Q: What does ωB97M-V/C-PCM//B3LYP-D4 give for the aqueous cleavage of the Si-N bond of Si(OSiH3)2(NH2)-NHSiH3 (a cluster model of silicon oxynitride) by acid hydrolysis with H3O⁺ (3 further explicit waters, etchant at 1 mol/L, associative path) (remark: this method missed its lab check; in ωB97M-V/SMD it lies below a neighboring minimum, so is no barrier from that side)?
A: The Gibbs energy of the second transition state relative to the separated reactants (H transfer, 25 °C) is 13.7 kJ/mol.

Q: What does HISS give for a defect pair of H at an interstitial site and N at an interstitial site (H(i)–N(i)) in monoclinic HfO2 (P2_1/c, No. 14) (M_tot = 0 μ_B at q = +2, M_tot = 1 μ_B at q = +1, metastable state at q = +2) (remark: one charge is never the lowest (negative U); such values missed their lab check)?
A: The relaxation energy (charge +2, from the geometry of charge +1) is 2.89 eV.

Q: What does harmonic transition-state theory on rev-vdW-DF2 give for the bond scission of adsorbed CF2C(O)CC(CF3)O that gives CF3C(O)CC(CF)O* and F* on copper (111) (remark: this method missed its lab check on barriers)?
A: The log10 of the forward rate constant in s⁻¹ (200 °C) is 5.1, the log10 of the forward rate constant in s⁻¹ (300 °C) is 6.5, the log10 of the forward rate constant in s⁻¹ (400 °C) is 7.5 and the log10 of the backward rate constant in s⁻¹ (300 °C, per site at unit coverages) is 6.1.

Q: What does r²SCAN on r²SCAN+rVV10 geometries give for a Si atom (in ClH2Si; bonded to 2 H and Cl, and to O of the surface) of the adsorbed product of the step O-SiMe3* + SiH2Cl2 → O-SiH2Cl* + SiMe3Cl (earlier: SiMe3(NMe2) binds at O-H and loses NMe2 as HNMe2) on low-cristobalite SiO2 (101) facet terminated by single silanols at 4.9/nm² (surface coverage 0.61 nm⁻²) (remark: the product may have lower forms)?
A: The Bader charge of Si (ground state) is 2.86 e, the Bader charge of Si (with the core hole, counting its charge) is 2.38 e and the adsorbate's gain of Bader electrons with the core hole (which overstates the charge transfer) is 0.23.

Task: estimate the PBEsol result for TiO2 (anatase, 8 f.u.) with Ti partially replaced by 1 Y and 1 Ta (most stable configuration found, fully relaxed cell, P1 symmetry, ideal anatase axes with a ≤ b) (remark: not checked against measurements; the cell is polar, so this may be a frozen ferroelectric's response; includes local shifts around the defects).
Answer: ionic polarization from formal charges 5.0 μC/cm²

Task: estimate the ωB97M-V//PBE0-D3(BJ) result for gaseous SEt.
Answer: ground-state spin multiplicity 2

Q: What does LDA give for Li-Hf co-doped wurtzite AlN with 8.33% Li and 16.7% Hf on the cation sites (zero pressure, one Al36Hf8Li4N48 SQS, single-domain state) (remark: the same calculation in r2SCAN+rVV10 missed its lab check)?
A: The piezoelectric constant d33 is 20.8 pm/V, the piezoelectric constant d31 is -7.5 pm/V, the piezoelectric constant d15 is -4.4 pm/V and the piezoelectric constant d33,f of a clamped film (along c) is 12.12 pm/V.

Task: estimate the HSE06 result for a defect pair of C at an interstitial site and C at an interstitial site (C(i)–C(i)) in Si (charge -1, spin 1/2, about Cs symmetry, nucleus: Si with 4 Si at 2.32 to 2.36 Å, 3.43 Å from the atom with the most spin, mean of 2 alike) (remark: the isotropic part lacks core polarization).
Answer: isotropic ²⁹Si hyperfine coupling a -29.6 MHz and axial ²⁹Si hyperfine coupling b (A∥ = a + 2b) -3.92 MHz

Task: estimate the ωB97M-V//ωB97X-D3(BJ) result for gaseous AsF2 (name: arsenic difluoride).
Answer: As 4p share of the extra electron's orbital in the relaxed anion 88 %, F 2p share of the extra electron's orbital in the relaxed anion 10 % and root-mean-square radius of the extra electron's orbital in the relaxed anion 1.7 Å

Q: What does r²SCAN+rVV10 give for a free-standing (101) film of 12 cation layers cut from non-polar orthorhombic (Pbcn) Hf0.5Zr0.5O2 (indexed on a 4.9 × 5.7 × 5.2 Å cell, Hf and Zr in alternate planes, bare) (remark: not checked against measurements)?
A: The spacing between cation layers 1 and 2 (counted from the face with the higher vacuum level) is 0.868 Å, the spacing between cation layers 2 and 3 (counted from the face with the higher vacuum level) is 2.199 Å, the spacing between cation layers 3 and 4 (counted from the face with the higher vacuum level) is 1.692 Å, the spacing between cation layers 4 and 5 (counted from the face with the higher vacuum level) is 1.862 Å, the spacing between cation layers 5 and 6 (counted from the face with the higher vacuum level) is 1.735 Å and the spacing between cation layers 6 and 7 (counted from the face with the higher vacuum level) is 1.844 Å.

Q: What does CCSD(T)//ωB97X-D3(BJ) give for dissociative ionization of gaseous NiOI into NiO + I⁺ + 2 e⁻ by electron impact (remark: not checked against measurements; includes a large, rough spin-orbit shift)?
A: The thermochemical threshold energy at 0 K is 12.33 eV.

Q: What does PBEsol + transition-state theory with r²SCAN vibrations give for the Al vacancy on the Al-terminated (110) surface of D0_22 Al3Nb (non-reconstructed surface, lowest-γ termination) (remark: the same calculation in r2SCAN missed its lab check on pure metals' adatoms)?
A: The log10 of the defect's own diffusion coefficient in cm²/s at 300 °C (across [-110]) is -11.7, the log10 of the surface mass-transport diffusivity δD in cm³/s at 100 °C (across [-110], stoichiometric crystal) is -42.4, the log10 of the surface mass-transport diffusivity δD in cm³/s at 300 °C (across [-110], stoichiometric crystal) is -30.7 and the log10 of the surface mass-transport diffusivity δD in cm³/s at 400 °C (across [-110], stoichiometric crystal) is -27.5.